Simulation summary

Calculations on layered hexagonal (held flat) ZnO with Na on 8.33% of the cation sites and Ga on 8.33% of the cation sites (stress-free, one quasi-random Zn40Na4Ga4O48 cell) with r2SCAN+rVV10 yield an effective coordination number of Zn of 4.4, a mean interatomic distance from Zn to its bonded neighbors of 2.026 Å, an effective coordination number of Na of 4.8, a mean interatomic distance from Na to its bonded neighbors of 2.207 Å, an effective coordination number of Ga of 4.7 and a mean interatomic distance from Ga to its bonded neighbors of 1.935 Å.
With r2SCAN+rVV10, we obtain for rock salt ZnO with Co on 16.7% of the cation sites (stress-free, one quasi-random Zn40Co8O48 cell) an effective coordination number of Zn of 6.0, a mean interatomic distance from Zn to its bonded neighbors of 2.125 Å, an effective coordination number of Co of 6.0, a mean interatomic distance from Co to its bonded neighbors of 2.124 Å, an effective coordination number of O of 6.0 and a mean interatomic distance from O to its bonded neighbors of 2.125 Å.
With r2SCAN+rVV10, we obtain for vacancy-compensated Al-doped zinc-blende Zn0.67Mg0.33O (Al on 12.5% and vacancies on 6.25% of cation sites) (stress-free, Zn23Mg16Al6O48 SQS supercell, one configuration) an effective coordination number of Zn of 3.9, a mean interatomic distance from Zn to its bonded neighbors of 1.962 Å, an effective coordination number of Mg of 3.9, a mean interatomic distance from Mg to its bonded neighbors of 1.958 Å, an effective coordination number of Al of 3.9 and a mean interatomic distance from Al to its bonded neighbors of 1.780 Å.
Calculations on Sr-doped layered hexagonal Zn0.67Mg0.33O (4.17% of cation sites, layers held flat) (stress-free, Zn30Mg16Sr2O48 SQS supercell, one configuration) with r2SCAN+rVV10 yield an effective coordination number of Zn of 4.5, a mean interatomic distance from Zn to its bonded neighbors of 2.038 Å, an effective coordination number of Mg of 4.7, a mean interatomic distance from Mg to its bonded neighbors of 2.036 Å, an effective coordination number of Sr of 5.0 and a mean interatomic distance from Sr to its bonded neighbors of 2.315 Å.
With r2SCAN+rVV10, we obtain for ZB ZnO containing 25% lithium and 25% indium (cation basis) (stress-free, Zn24Li12In12O48 SQS supercell, one configuration) an effective coordination number of Zn of 3.9, a mean interatomic distance from Zn to its bonded neighbors of 1.964 Å, an effective coordination number of In of 3.9, a mean interatomic distance from In to its bonded neighbors of 2.060 Å, an effective coordination number of Li of 3.8 and a mean interatomic distance from Li to its bonded neighbors of 1.961 Å.
With r2SCAN+rVV10, we obtain for wurtzite ZnO with Na on 8.33% of the cation sites and compensating vacancies on 4.17% of the O sites (stress-free, one quasi-random Zn44Na4O46 cell) an effective coordination number of Zn of 3.9, a mean interatomic distance from Zn to its bonded neighbors of 1.960 Å, an effective coordination number of Na of 3.4, a mean interatomic distance from Na to its bonded neighbors of 2.195 Å, an effective coordination number of O of 3.9 and a mean interatomic distance from O to its bonded neighbors of 1.968 Å.
Calculations on zinc blende ZnO with S on 8.33% of the anion sites (stress-free, Zn48O44S4 cell) with r2SCAN+rVV10 yield an effective coordination number of Zn of 3.9, a mean interatomic distance from Zn to its bonded neighbors of 1.983 Å, an effective coordination number of O of 4.0, a mean interatomic distance from O to its bonded neighbors of 1.973 Å, an effective coordination number of S of 4.0 and a mean interatomic distance from S to its bonded neighbors of 2.261 Å.